Computed values

Within rev-vdW-DF2, the band of the symmetric N-H stretch of weakly hydrogen-bonded NH2 bonded to Si (3 modes per cell) at the reacting site before the step N-H* + Ru(EtCp)(dmpd) → N-Ru(EtCp)* + Hdmpd (dmpd = 2,4-dimethylpentadienyl) on (0001) surface of β-Si3N4 bearing 6.0 NH2 and 6.0 NH per square nanometer (A_cell = 1.5 nm²) is found to have a ⟨d⟩ of the stretching bonds of 1.021 Å.

Within HSE06 hybrid DFT, Zn_Al–v_Al in corundum (Al2O3) (charge -2, spin 1, about C1 symmetry, nucleus: O with 2 Al at 1.85 to 1.90 Å and 1 Zn at 2.12 Å, 3.25 Å from the atom with the most spin) is found to have a Np↑ − Np↓ in the atom's PAW sphere of 0.638 electrons.

A surface Si atom (bonded to H and 3 Si; 1.3 Å below the adsorbate-free surface's top heavy atom) beside reacted acetylacetone (enol) (split into C5H7O2 (on Si) and H (on Si)) on clean Si(111) 2×2, adatom/rest-atom reconstructed (surface coverage 0.65 nm⁻²) was studied in r²SCAN on r²SCAN+rVV10 geometries (remark: the real surface's full reconstruction is left out; other products may be lower), where its Q_Bader of Si (ground state) equals 0.60 e and its final-state Bader charge of Si, including the core-hole charge equals -0.71 e.

the gas-phase dissociation InMe2(iPr-amd) → InMe2 + iPr-amd (iPr-amd: N,N'-diisopropylacetamidinato) was studied in ωB97M-V//ωB97X-D3(BJ) (remark: not checked against measurements), where its bond dissociation energy D_0 equals 3.77 eV.